We ran HSE06 on r2SCAN geometries on a Ga atom (bonded to 4 O and 1 H; to 5 O without the defect; 1.90 Å from the defect) at an O vacancy holding one H (charge -1; as H on metal; the missing O was bonded to 3 Ga; nearest metals Ga at 1.8 Å, Ga at 2.0 Å, Ga at 2.3 Å, In at 2.8 Å and Ga at 2.9 Å) in amorphous indium gallium zinc oxide with an atomic ratio of In:Ga:Zn = 1:4:1 (remark: such values missed their lab check; a learned potential made the glass; metals trap two of the electrons, and in HSE06 such forms are almost never as stable as charge +1; includes a lasting rearrangement of the glass) and found that its C_Q(⁷¹Ga) is -22.9 MHz.
We ran HSE06 on r2SCAN geometries on a Ga atom (bonded to 5 O at 1.84 to 2.27 Å) in indium gallium oxide (amorphous, 1 In per 2 Ga) (defect-free quenched configuration #1) (remark: such values missed their lab check; a learned potential made the glass) and found that its C_Q(⁷¹Ga) is 16.5 MHz.
When a Ga atom (bonded to 4 O; 2.81 Å from the defect) at an O vacancy holding two H (charge +2; as one H on metal and a hydroxyl; the missing O was bonded to 3 Ga; nearest metals Ga at 1.6 Å, Ga at 2.0 Å, Ga at 2.3 Å, Zn at 3.1 Å and Ga at 3.2 Å) in gallium zinc oxide (amorphous, 2 Ga per 1 Zn) is calculated with r²SCAN (remark: such values missed their lab check; a learned potential made the glass), the C_Q(⁷¹Ga) is -20.0 MHz and the electric field gradient asymmetry parameter is 0.66.
When a Ga atom (bonded to 5 O; 3.74 Å from the defect) at interstitial H (charge -1; as H on metal; nearest metals Ga at 1.6 Å, Ga at 2.2 Å, Ga at 2.5 Å, Ga at 2.6 Å and Ga at 3.2 Å) in Ga₂O₃ in the amorphous state is calculated with r²SCAN (remark: such values missed their lab check; a learned potential made the glass; usually not the lowest form at this charge; includes a lasting rearrangement of the glass), the C_Q(⁷¹Ga) is -17.5 MHz and the electric field gradient asymmetry parameter is 0.75.
We ran HSE06 on r2SCAN geometries on a Ga atom (bonded to 4 O; 3.68 Å from the defect) at an O vacancy holding one H (charge +1; as H on metal; the missing O was bonded to 3 In; nearest metals In at 2.2 Å, In at 2.2 Å, In at 3.0 Å, Zn at 3.2 Å and In at 3.7 Å) in InGaZnO₄ in a low-density amorphous state at 4.75 g/cm³ (remark: such values missed their lab check; a learned potential made the glass) and found that its C_Q(⁷¹Ga) is 20.2 MHz.
We ran LAK on r2SCAN geometries on a Ga atom (bonded to 4 O; 3.91 Å from the defect) at interstitial H (charge -1; as H on metal; nearest metals Zn at 1.6 Å, In at 2.0 Å, Zn at 2.8 Å, Zn at 3.5 Å and Zn at 3.6 Å) in amorphous indium gallium zinc oxide with an atomic ratio of In:Ga:Zn = 2:1:2 (remark: such values missed their lab check; a learned potential made the glass; usually not the lowest form at this charge) and found that its C_Q(⁷¹Ga) is 23.0 MHz.
When a Ga atom (bonded to 4 O; 3.22 Å from the defect) at an O vacancy holding one H (charge -1; as H on metal; the missing O was bonded to 2 In and 1 Ga; nearest metals Ga at 1.5 Å, In at 1.7 Å, In at 2.3 Å, Ga at 3.8 Å and In at 3.9 Å) in amorphous indium gallium zinc oxide with an atomic ratio of In:Ga:Zn = 2:1:1 is calculated with LAK on r2SCAN geometries (remark: such values missed their lab check; a learned potential made the glass; metals trap two of the electrons, and in HSE06 such forms are almost never as stable as charge +1), the C_Q(⁷¹Ga) is 17.3 MHz.
When a Ga atom (bonded to 4 O; 3.60 Å from the defect) at an O vacancy holding one H (charge +1; as H on metal; the missing O was bonded to 1 In and 3 Zn; nearest metals Zn at 1.7 Å, Zn at 1.9 Å, In at 2.2 Å, Zn at 2.5 Å and Ga at 3.6 Å) in amorphous indium gallium zinc oxide with an atomic ratio of In:Ga:Zn = 1:1:4 is calculated with HSE06 on r2SCAN geometries (remark: such values missed their lab check; a learned potential made the glass; the sign means little, as η is near 1), the C_Q(⁷¹Ga) is -11.7 MHz.
We ran HSE06 on r2SCAN geometries on a Ga atom (bonded to 4 O at 1.85 to 1.90 Å) in amorphous indium gallium zinc oxide with an atomic ratio of In:Ga:Zn = 3:1:2 (defect-free quenched configuration #6) (remark: such values missed their lab check; a learned potential made the glass) and found that its C_Q(⁷¹Ga) is 14.9 MHz.
When a Ga atom (bonded to 4 O; to 5 O without the defect; 3.41 Å from the defect) at interstitial H (charge -1; as a hydroxyl; nearest metals Ga at 2.4 Å, Zn at 2.5 Å, In at 3.1 Å, Ga at 3.4 Å and Zn at 3.7 Å) in amorphous indium gallium zinc oxide with an atomic ratio of In:Ga:Zn = 1:3:2 is calculated with r²SCAN (remark: such values missed their lab check; a learned potential made the glass; it may ionize in a larger cell; metals trap two of the electrons, and in HSE06 such forms are almost never as stable as charge +1), the C_Q(⁷¹Ga) is -20.1 MHz and the electric field gradient asymmetry parameter is 0.17.
When a Ga atom (bonded to 5 O; 1.98 Å from the defect) at an O vacancy (charge +2; the missing O was bonded to 3 Ga; nearest metals Ga at 2.0 Å, Ga at 2.1 Å, Ga at 2.5 Å, In at 3.0 Å and Ga at 3.3 Å) in indium gallium oxide (amorphous, 1 In per 5 Ga) is calculated with LAK on r2SCAN geometries (remark: such values missed their lab check; a learned potential made the glass), the C_Q(⁷¹Ga) is -24.3 MHz.
When a Ga atom (bonded to 4 O; 2.78 Å from the defect) at interstitial H (charge -1; as a hydroxyl; nearest metals Ga at 2.4 Å, Ga at 2.5 Å, Ga at 2.5 Å, Ga at 2.8 Å and In at 2.9 Å) in amorphous In-Ga oxide (In:Ga = 1:1) is calculated with r²SCAN (remark: such values missed their lab check; a learned potential made the glass; it may ionize in a larger cell; metals trap two of the electrons, and in HSE06 such forms are almost never as stable as charge +1; includes a lasting rearrangement of the glass), the C_Q(⁷¹Ga) is -25.6 MHz and the electric field gradient asymmetry parameter is 0.81.
We ran LAK on r2SCAN geometries on a Ga atom (neighbours O at 1.83, 1.85 and 1.90 Å; H at 1.57 Å; nearest metal Zn at 3.05 Å; 1.57 Å from the defect) at an O vacancy holding two H (charge +2; as one H on metal and a hydroxyl; the missing O was bonded to 1 In, 1 Ga and 1 Zn; nearest metals Ga at 2.1 Å, Zn at 2.5 Å, In at 2.7 Å, Zn at 3.3 Å and Ga at 3.5 Å) in amorphous indium gallium zinc oxide with an atomic ratio of In:Ga:Zn = 1:3:6 (remark: such values missed their lab check; a learned potential made the glass) and found that its C_Q(⁷¹Ga) is 20.2 MHz and its electric field gradient asymmetry parameter is 0.86.
When a Ga atom (bonded to 5 O at 1.84 to 2.14 Å) in gallium zinc oxide (amorphous, 5 Ga per 1 Zn) (defect-free quenched configuration #1) is calculated with LAK on r2SCAN geometries (remark: such values missed their lab check; a learned potential made the glass; the sign means little, as η is near 1), the C_Q(⁷¹Ga) is 15.3 MHz.
We ran HSE06 on r2SCAN geometries on a Ga atom (bonded to 4 O; 3.39 Å from the defect) at an O vacancy (charge +2; the missing O was bonded to 2 Ga and 1 Zn; nearest metals Zn at 2.1 Å, Ga at 2.7 Å, Ga at 2.9 Å, Ga at 3.3 Å and Ga at 3.3 Å) in amorphous indium gallium zinc oxide with an atomic ratio of In:Ga:Zn = 1:2:1 (remark: such values missed their lab check; a learned potential made the glass; includes a lasting rearrangement of the glass) and found that its C_Q(⁷¹Ga) is 24.8 MHz.